Simulation summary

Within AM05, InMnGaF6 [No. 149] (-1.5% biaxial strain in the (0001) plane) is found to have a theoretical band gap of 2.2 eV.
Within DFT (r2SCAN), Sc2Rh3Ge [R-3m] is found to have an energy of formation of -0.9 eV/atom.
Within PET-OMat-S (machine-learned potential), AgF [P63/mmc] (+2.4% biaxial strain in the (0001) plane, other dimensions held) (remark: without LO-TO splitting) is found to have a top optical phonon of 272 cm-1.
Within hybrid DFT (HSE06), CdAl2GeN4 [No. 121] (on the lattice of ZnAl2GeN4) is found to have a theoretical smallest direct gap of 3.887 eV.
RbK2F3 [No. 71] was studied in DFT (LDA) (remark: without LO-TO splitting), where its top optical phonon equals 338 cm-1.
Within r2SCAN+D3(BJ)-ATM, Hf2Nb3Mo [No. 65] is found to have a density of states within about 0.4 eV of the Fermi level of 1.071 states/eV per atom and an energy of mixing from Hf5Mo and Nb5Mo in the Cmmm structure of 50.07 meV/atom.
Within OFR2, Hf5ScRu4Ga2 [No. 139] is found to have a volume of 17 Å³/atom.
Within DFT (r2SCAN), BaLuO6Br [P312] (remark: doubtful) is found to have a hole mass (harmonic mean over directions) of 4.472 m_e.
InMnP [No. 129] was studied in MACE-MPA-0 (machine-learned potential), where its lowest optical phonon at the zone centre (negative if imaginary) equals 86.09 cm⁻¹.
Within evGW0@PBEsol, BSe [R-3m] is found to have a theoretical smallest direct gap of 4.276 eV.
cerium oxyselenide (Ce2O2Se) [No. 164] was studied in MACE-MPA-0 (machine-learned potential), where its lowest optical phonon at the zone centre (negative if imaginary) equals 99.49 cm⁻¹.
Within SevenNet-l3i5 (machine-learned potential), Ti2CoAl3 [No. 166] is found to have a volume of 15 Å³/atom.
Al2AuZn3 [R-3m] (on the lattice of Mg2AuZn3) was studied in hybrid DFT (HSE06), where its theoretical band gap equals 0.0 eV.
NiAlSb [F-43m] was studied in DFT-PBEsol, where its lowest optical phonon at the zone centre (negative if imaginary) equals 205.1 cm⁻¹.
Lu2O2Te [P-3m1] (on the lattice of Lu2O2Se) was studied in DFT (r2SCAN), where its lowest optical phonon at the zone centre (negative if imaginary) equals 112.6 cm⁻¹.
Within DD-r2SCANH, Ca2MgB2O6 [No. 12] is found to have a theoretical smallest direct gap of 8.258 eV.